Computed values

## GeSb2Se4 (space group I-4m2)
PET-OMAD-S (machine-learned potential) results
remark: doubtful: it includes the strain energy of another functional's geometry
formation energy: -0.16 eV/atom

## InGaAlSb3 (space group Cc)
DFT-PBEsol results
volume per atom: 30.7 A^3/atom